First-principles data

At the LDA level, orthorhombic F$_4$Ir (space group Fdd2) (pressurized to 2.5 GPa) shows a density of states within about 0.2 eV of the Fermi energy of 0.735 states/eV per atom and a spin polarization around the Fermi energy of -80.60 %. At the HSEsol level, hexagonal Te$_4$Ti$_3$ (space group P6$_3$/m) (fixed Sb$_3$Te$_4$ cell) shows a calculated bandgap energy of 0.00 eV. At the r2SCAN level, tetragonal Cs$_3$NiO$_2$ (space group P4$_2$/mnm) shows a V/N of 27.9 Å3/atom. According to SCAN, orthorhombic Al$_4$B$_3$P$_7$ (space group Imm2) (remark: doubtful: it includes the strain energy of another functional's geometry) has a formation energy per atom of -0.42 eV per atom.